Hf<sub>3</sub>InN (Pm-3m) / PET-OMat-S (machine-learned potential) / cell volume per atom 17.8 Å^3/atom
Fr2Ga2As2O (C2/m) / HSE06 / cell volume per atom 27.9 Å^3/atom
ordered Ba<sub>0.5</sub>Ca<sub>0.5</sub>AgAs<sub>0.75</sub>P<sub>0.25</sub> (Cm) / r2SCAN / cell volume per atom 24.5 Å^3/atom
Cs<sub>2</sub>TlInCl<sub>4</sub> (P2/m) / PET-OMat-S (machine-learned potential) / cell volume per atom 39.0 Å^3/atom